DFT results

When a neutral Si-on-Ge antisite (site 1 of 6) in Ge3Si4 (P1) (28-atom cell, Si-rich) is calculated with PET-OMAD-S (machine-learned potential), the formation energy is 0.02 eV.
We ran r2SCAN on the thorium titanate(010) surface (#12) (film thickness 3.8 Å) and found that its mean distance to the nearest neighbour is 1.858 Å, its distance between the film's outermost nuclei is 2.899 Å and its shortest distance between two atoms is 1.787 Å.
We ran PET-OMAD-S (machine-learned potential) on N6Nb2Ta3V (#157) and found that its bulk modulus is 285 GPa.
We ran optB88-vdW on the scheelite-type sodium perrhenate(001) surface (film thickness 8.7 Å) and found that its electron affinity is 4.79 eV.
When a neutral O vacancy (site 3 of 8) in HfZrTi2O8 (Pm) (24-atom cell, from the pure elements) is calculated with r2SCAN (remark: doubtful: it includes the strain energy of another functional's geometry), the formation energy is 6.09 eV.
We ran r2SCAN on a neutral niobium vacancy (VNb) in Hf2N4NbZr (#65) (supercell of 32 atoms) and found that its density of states within about 0.4 eV of the Fermi level is 0.282 states/eV per atom.
We ran PBE on silicon carbide (#6) and found that its calculated band gap is 0.00 eV. In experiments on SiC (4H, P63mc), the band gap is 3.28 eV.
We ran PBE on the monoclinic zirconia(010) surface (film thickness 7.8 Å) and found that its electron affinity is 1.48 eV. In experiments on ZrO2 (phase not stated), the electron affinity is 2.4 eV.
We ran revPBE+D3(BJ) on AlGaMg3O6 (#160) and found that its calculated widest gap near the Fermi level is 2.980 eV and its calculated gap between filled and empty levels is 2.980 eV.
When a cobalt-for-manganese substitution (CoMn) in Hf2Mn (#227) (sublattice concentration 1/8) is calculated with PBEsol, the substitution energy is -0.51 eV.
When the trigonal tellurium(0001) surface (film thickness 11.9 Å) is calculated with LDA, the surface energy is 0.39 J/m2.
We ran HSE06 on a (110) film of SrTe (about 9 Å thick, with Pb for the outermost Sr) and found that its electron affinity is 4.15 eV.